DFT results

Al3BC3 (space group Pnma); diffusion Monte Carlo on cohesion (with LDA's fixed nodes); E_coh (DMC) 5.87 eV/atom
InGeSbO6 (space group P312); diffusion Monte Carlo on cohesion (with LDA's fixed nodes); E_coh (DMC) 4.74 eV/atom
MgAl10O16 (space group R3m); diffusion Monte Carlo on cohesion (with LDA's fixed nodes); E_coh (DMC) 6.34 eV/atom
Mg3Te2Se (space group Cc); diffusion Monte Carlo on cohesion (with LDA's fixed nodes); E_coh (DMC) 3.27 eV/atom
ScBe4C2N (space group R3m); diffusion Monte Carlo on cohesion (with LDA's fixed nodes); E_coh (DMC) 5.38 eV/atom
wurtzite MgSe (space group P6_3mc); diffusion Monte Carlo on cohesion (with LDA's fixed nodes); E_coh (DMC) 3.58 eV/atom; vs measured: MgSe (phase not stated): cohesive energy 662 kJ/mol, or 3.43 eV per atom (heats of formation)
cubic Li3Sb; diffusion Monte Carlo on cohesion (with LDA's fixed nodes); E_coh (DMC) 2.57 eV/atom
LiSiB6 (space group Cmce); diffusion Monte Carlo on cohesion (with LDA's fixed nodes); E_coh (DMC) 5.51 eV/atom
Mg3BN3 (space group P63/mmc); diffusion Monte Carlo on cohesion (with LDA's fixed nodes); E_coh (DMC) 4.65 eV/atom
Mg3B6C8 (space group C222_1); diffusion Monte Carlo on cohesion (with LDA's fixed nodes); E_coh (DMC) 6.16 eV/atom
MgBe10C4N2 (space group R-3m); diffusion Monte Carlo on cohesion (with LDA's fixed nodes); E_coh (DMC) 4.98 eV/atom
CaAlO(AsO4) (space group C2/c); diffusion Monte Carlo on cohesion (with LDA's fixed nodes); E_coh (DMC) 5.41 eV/atom
Ba2MgC6O6N6 (space group R-3); diffusion Monte Carlo on cohesion (with LDA's fixed nodes); E_coh (DMC) 5.87 eV/atom
CO2-I; diffusion Monte Carlo on cohesion (with LDA's fixed nodes); E_coh (DMC) 5.71 eV/atom
SrCa4O5 (space group I4/m); diffusion Monte Carlo on cohesion (with LDA's fixed nodes); E_coh (DMC) 5.42 eV/atom
KScTe2 (space group R-3m); diffusion Monte Carlo on cohesion (with LDA's fixed nodes); E_coh (DMC) 4.01 eV/atom
AlSi2C2N (space group Cmc2_1); diffusion Monte Carlo on cohesion (with LDA's fixed nodes); E_coh (DMC) 6.21 eV/atom
Ba2Mg(NH2)6 (space group R-3); diffusion Monte Carlo on cohesion (with LDA's fixed nodes); E_coh (DMC) 3.55 eV/atom
K2NiF4-type Ba2ZrO4; diffusion Monte Carlo on cohesion (with LDA's fixed nodes); E_coh (DMC) 6.39 eV/atom
Te2Br (space group C2/m); diffusion Monte Carlo on cohesion (with LDA's fixed nodes); E_coh (DMC) 2.13 eV/atom
Be4P2S (space group P4_2/nmc); diffusion Monte Carlo on cohesion (with LDA's fixed nodes); E_coh (DMC) 3.88 eV/atom
Y2Br3 (space group C2/m); diffusion Monte Carlo on cohesion (with LDA's fixed nodes); E_coh (DMC) 4.32 eV/atom
C8HS (space group P1); diffusion Monte Carlo on cohesion (with LDA's fixed nodes); E_coh (DMC) 6.63 eV/atom
Sc4C3 (space group I-43d); diffusion Monte Carlo on cohesion (with LDA's fixed nodes); E_coh (DMC) 5.99 eV/atom
Mg2TiNbO5N (space group P1); diffusion Monte Carlo on cohesion (with LDA's fixed nodes); E_coh (DMC) 5.95 eV/atom
B3N3I2 (space group Cm); diffusion Monte Carlo on cohesion (with LDA's fixed nodes); E_coh (DMC) 5.43 eV/atom
BaSi6N8 (space group Imm2); diffusion Monte Carlo on cohesion (with LDA's fixed nodes); E_coh (DMC) 5.93 eV/atom
BeF2 (space group I-42d); diffusion Monte Carlo on cohesion (with LDA's fixed nodes); E_coh (DMC) 5.29 eV/atom; vs measured: BeF2 (phase not stated): cohesive energy 359.4 kcal/mol (experimental atomization energy per formula unit)
Ca2(BO3)F (space group Pnma); diffusion Monte Carlo on cohesion (with LDA's fixed nodes); E_coh (DMC) 6.11 eV/atom
Cs4BaI6 (space group R-3c); diffusion Monte Carlo on cohesion (with LDA's fixed nodes); E_coh (DMC) 3.10 eV/atom
Cs3SI (space group P4/nmm); diffusion Monte Carlo on cohesion (with LDA's fixed nodes); E_coh (DMC) 2.76 eV/atom
K2CaZr(C2O4)4·8H2O (space group I-4); diffusion Monte Carlo on cohesion (with LDA's fixed nodes); E_coh (DMC) 4.80 eV/atom